Calculations on tetragonal Ba1 O3 V1 (space group No. 140) with r2SCAN+U yield a heat of formation of -2.88 eV/atom. With r2SCAN+U, we obtain for orthorhombic Cu1 Mn1 O5 Y2 (space group No. 31) a heat of formation of -2.87 eV/atom. With r2SCAN meta-GGA, we obtain for tetragonal Ga₂O₃ (gallium oxide) (space group No. 87) (without spin polarization) a heat of formation of -2.02 eV/atom. Measurements on Ga2O3 (C2/m) find a formation enthalpy of -261 kcal/mol (298 K). Calculations on orthorhombic Gd2 O5 Sn1 (space group No. 19) with r2SCAN+rVV10 yield a heat of formation of -3.09 eV/atom.